Al3InPAsSb2 in Amm2
functional: PBEsol
theoretical Vickers hardness (H$_v$, empirical model): 4.660 GPa
aggregate compressional wave velocity V$_P$: 4.871 km s⁻¹
shear sound speed (polycrystalline): 2.687 km s⁻¹
Debye temperature from elastic constants: 299.1 K

InGaAl4N2P4 in Cm
functional: PBEsol
theoretical Vickers hardness (H$_v$, empirical model): 7.941 GPa
aggregate compressional wave velocity V$_P$: 6.997 km s⁻¹
shear sound speed (polycrystalline): 3.859 km s⁻¹
Debye temperature from elastic constants: 494.0 K

cubic ordered Al$_{0.75}$Ga$_{0.25}$Sb in #215
functional: PET-MAD-S 1.6 (machine-learned potential)
theoretical Vickers hardness (H$_v$, empirical model): 3.987 GPa
aggregate compressional wave velocity V$_P$: 4.361 km s⁻¹
shear sound speed (polycrystalline): 2.422 km s⁻¹
Debye temperature from elastic constants: 260.2 K

AlGa2B3N6 in P31m
functional: PBEsol
theoretical Vickers hardness (H$_v$, empirical model): 21.28 GPa
aggregate compressional wave velocity V$_P$: 9.688 km s⁻¹
shear sound speed (polycrystalline): 5.508 km s⁻¹
Debye temperature from elastic constants: 895.8 K

Al4GaInP2Sb4 in Cm
functional: PBEsol
theoretical Vickers hardness (H$_v$, empirical model): 4.827 GPa
aggregate compressional wave velocity V$_P$: 4.836 km s⁻¹
shear sound speed (polycrystalline): 2.706 km s⁻¹
Debye temperature from elastic constants: 300.1 K

cubic ordered Al$_{0.75}$Ga$_{0.25}$As in #215
functional: PET-MAD-S 1.6 (machine-learned potential)
theoretical Vickers hardness (H$_v$, empirical model): 6.022 GPa
aggregate compressional wave velocity V$_P$: 5.422 km s⁻¹
shear sound speed (polycrystalline): 3.126 km s⁻¹
Debye temperature from elastic constants: 363.9 K

cubic B$_4$As$_3$P in #215
functional: GFN1-xTB (tight binding)
theoretical Vickers hardness (H$_v$, empirical model): 19.60 GPa
aggregate compressional wave velocity V$_P$: 8.246 km s⁻¹
shear sound speed (polycrystalline): 5.176 km s⁻¹
Debye temperature from elastic constants: 725.2 K

InAlGa2P2Sb2 in P1
functional: PBEsol
theoretical Vickers hardness (H$_v$, empirical model): 5.273 GPa
aggregate compressional wave velocity V$_P$: 4.779 km s⁻¹
shear sound speed (polycrystalline): 2.695 km s⁻¹
Debye temperature from elastic constants: 303.9 K